{"formula": "SnSi2CGe2", "sg": "Imm2", "case": "neutral Ge-on-Sn antisite, 30-atom cell", "xc": "DFT (PBE)", "mean outward displacement of first-shell atoms from the defect site [angstrom]": -0.149, "maximum host-atom displacement [angstrom]": 0.156}
{"formula": "VMoN2", "sg": "P63/mmc", "case": "neutral vanadium vacancy, 32-atom cell", "xc": "DFT (PBE)", "mean outward displacement of first-shell atoms from the defect site [angstrom]": 0.074, "maximum host-atom displacement [angstrom]": 0.147}
{"formula": "AlPSe4", "sg": "C2", "case": "neutral Se-on-P antisite, 36-atom cell", "xc": "r2SCAN+D3(BJ)", "mean outward displacement of first-shell atoms from the defect site [angstrom]": 0.218, "maximum host-atom displacement [angstrom]": 0.324}
{"formula": "GeSi2N4", "sg": "Pm", "case": "neutral Ge vacancy (site 2 of 2), 28-atom cell", "xc": "DFT (PBE)", "mean outward displacement of first-shell atoms from the defect site [angstrom]": 0.030, "maximum host-atom displacement [angstrom]": 0.187}
{"formula": "NiAl5", "sg": "P2/m", "case": "neutral nickel-on-aluminum antisite (next to 8 Al and 4 Ni), 36-atom cell", "xc": "DFT (r2SCAN)", "mean outward displacement of first-shell atoms from the defect site [angstrom]": -0.037, "maximum host-atom displacement [angstrom]": 0.202}
{"formula": "TlVC2", "sg": "R3m", "case": "neutral carbon vacancy (3-fold site), 28-atom cell", "xc": "DFT (PBE)", "mean outward displacement of first-shell atoms from the defect site [angstrom]": 0.134, "maximum host-atom displacement [angstrom]": 0.386}
{"formula": "Ga3PAsSb", "sg": "P3m1", "case": "neutral arsenic vacancy, 24-atom cell", "xc": "DFT (PBE)", "mean outward displacement of first-shell atoms from the defect site [angstrom]": -0.193, "maximum host-atom displacement [angstrom]": 0.507}
{"formula": "silicon dioxide", "sg": "Ima2", "case": "neutral silicon vacancy, 36-atom cell", "xc": "DFT (PBE)", "mean outward displacement of first-shell atoms from the defect site [angstrom]": -0.098, "maximum host-atom displacement [angstrom]": 0.564}
{"formula": "SnSi2C3", "sg": "P3m1", "case": "neutral Sn vacancy, 24-atom cell", "xc": "DFT (PBE)", "mean outward displacement of first-shell atoms from the defect site [angstrom]": 0.038, "maximum host-atom displacement [angstrom]": 0.175}
{"formula": "InAlN2", "sg": "P3m1", "case": "neutral nitrogen vacancy (next to 1 Al and 3 In), 36-atom cell", "xc": "DFT (PBEsol)", "mean outward displacement of first-shell atoms from the defect site [angstrom]": -0.071, "maximum host-atom displacement [angstrom]": 0.235}
{"formula": "GeBiSbTe4", "sg": "R3m", "case": "neutral tellurium-on-bismuth antisite, 28-atom cell", "xc": "r2SCAN+rVV10", "mean outward displacement of first-shell atoms from the defect site [angstrom]": 0.018, "maximum host-atom displacement [angstrom]": 0.238}
{"formula": "Na2NiTiO4", "sg": "P2/m", "case": "neutral sodium vacancy (site 1 of 2), 32-atom cell", "xc": "DFT (PBE)", "remark": "doubtful: the cell's symmetry or starting geometry may have kept it from a lower structure", "mean outward displacement of first-shell atoms from the defect site [angstrom]": 0.076, "maximum host-atom displacement [angstrom]": 0.117}
{"formula": "Sr4Pt3AuAs4", "sg": "Pmm2", "case": "neutral platinum vacancy (site 2 of 3), 24-atom cell", "xc": "DFT (PBE)", "mean outward displacement of first-shell atoms from the defect site [angstrom]": 0.078, "maximum host-atom displacement [angstrom]": 0.079}
{"formula": "TlBiSeTe", "sg": "R3m", "case": "neutral selenium vacancy, 28-atom cell", "xc": "DFT (LDA)", "mean outward displacement of first-shell atoms from the defect site [angstrom]": -0.143, "maximum host-atom displacement [angstrom]": 0.190}
{"formula": "TaMoTe4", "sg": "P-6m2", "case": "neutral tellurium vacancy (next to 3 Ta), 24-atom cell", "xc": "rev-vdW-DF2", "mean outward displacement of first-shell atoms from the defect site [angstrom]": -0.219, "maximum host-atom displacement [angstrom]": 0.274}
{"formula": "Al4N3P", "sg": "P-43m", "case": "neutral nitrogen-on-phosphorus antisite, 64-atom cell", "xc": "DFT (r2SCAN)", "mean outward displacement of first-shell atoms from the defect site [angstrom]": -0.270, "maximum host-atom displacement [angstrom]": 0.270}
{"formula": "Hf2TiSiO8", "sg": "Cmm2", "case": "neutral oxygen vacancy (site 2 of 4), 24-atom cell", "xc": "DFT (PBE)", "mean outward displacement of first-shell atoms from the defect site [angstrom]": 0.321, "maximum host-atom displacement [angstrom]": 0.466}
{"formula": "GaAlSb2", "sg": "P3m1", "case": "neutral antimony vacancy (next to 1 Al and 3 Ga), 36-atom cell", "xc": "DFT (PBEsol)", "mean outward displacement of first-shell atoms from the defect site [angstrom]": -0.412, "maximum host-atom displacement [angstrom]": 0.774}
{"formula": "PtPdSi2", "sg": "Pmn21", "case": "neutral silicon vacancy (site 2 of 2), 32-atom cell", "xc": "DFT (LDA)", "mean outward displacement of first-shell atoms from the defect site [angstrom]": -0.004, "maximum host-atom displacement [angstrom]": 0.112}
{"formula": "zirconium oxide", "sg": "Pca21", "case": "neutral zirconium vacancy, 24-atom cell", "xc": "DFT (PBEsol)", "mean outward displacement of first-shell atoms from the defect site [angstrom]": 0.256, "maximum host-atom displacement [angstrom]": 0.920}
{"formula": "Ti2ReB2", "sg": "P4/mbm", "case": "neutral rhenium vacancy, 30-atom cell", "xc": "DFT (PBEsol)", "mean outward displacement of first-shell atoms from the defect site [angstrom]": -0.004, "maximum host-atom displacement [angstrom]": 0.102}
{"formula": "spinel CdCr2Se4", "sg": "Fd-3m", "case": "neutral Cd vacancy, 28-atom cell", "xc": "DFT (r2SCAN)", "mean outward displacement of first-shell atoms from the defect site [angstrom]": -0.072, "maximum host-atom displacement [angstrom]": 0.074}
{"formula": "TaMoS2Se2", "sg": "P-6m2", "case": "neutral selenium-on-molybdenum antisite, 24-atom cell", "xc": "PBE+D3(BJ)", "mean outward displacement of first-shell atoms from the defect site [angstrom]": 0.110, "maximum host-atom displacement [angstrom]": 0.176}
{"formula": "AgTaS3", "sg": "Cmcm", "case": "neutral tantalum vacancy, 30-atom cell", "xc": "DFT (PBEsol)", "mean outward displacement of first-shell atoms from the defect site [angstrom]": 0.106, "maximum host-atom displacement [angstrom]": 0.482}
{"formula": "InGa2AlP4", "sg": "Cm", "case": "neutral indium-on-aluminum antisite, 32-atom cell", "xc": "DFT (PBEsol)", "mean outward displacement of first-shell atoms from the defect site [angstrom]": 0.121, "maximum host-atom displacement [angstrom]": 0.142}
{"formula": "HfTiZr2O8", "sg": "I-42m", "case": "neutral O vacancy (3-fold site), 24-atom cell", "xc": "DFT (r2SCAN)", "mean outward displacement of first-shell atoms from the defect site [angstrom]": -0.013, "maximum host-atom displacement [angstrom]": 0.209}
{"formula": "Sn3GeO8", "sg": "C2/m", "case": "neutral oxygen vacancy (site 1 of 3), 36-atom cell", "xc": "DFT (PBEsol)", "mean outward displacement of first-shell atoms from the defect site [angstrom]": 0.020, "maximum host-atom displacement [angstrom]": 0.395}
{"formula": "Mn2PtNi5", "sg": "P4/mmm", "case": "neutral platinum vacancy, 32-atom cell", "xc": "DFT (PBEsol)", "mean outward displacement of first-shell atoms from the defect site [angstrom]": -0.057, "maximum host-atom displacement [angstrom]": 0.097}
{"formula": "Sn2Mo2S7Se", "sg": "Pm", "case": "neutral tin vacancy (next to 6 S), 24-atom cell", "xc": "PBE+D3(BJ)", "mean outward displacement of first-shell atoms from the defect site [angstrom]": -0.068, "maximum host-atom displacement [angstrom]": 0.226}
{"formula": "LuGaAl2O6", "sg": "R3", "case": "neutral Al-on-Ga antisite, 40-atom cell", "xc": "DFT (r2SCAN)", "mean outward displacement of first-shell atoms from the defect site [angstrom]": -0.055, "maximum host-atom displacement [angstrom]": 0.069}
{"formula": "β-gallium(III) nitride", "case": "neutral nitrogen vacancy, 32-atom cell", "xc": "DFT (LDA)", "mean outward displacement of first-shell atoms from the defect site [angstrom]": -0.060, "maximum host-atom displacement [angstrom]": 0.060}
{"formula": "Ti4Co7Ge6", "sg": "Im-3m", "case": "neutral titanium vacancy, 34-atom cell", "xc": "DFT (PBEsol)", "mean outward displacement of first-shell atoms from the defect site [angstrom]": -0.043, "maximum host-atom displacement [angstrom]": 0.131}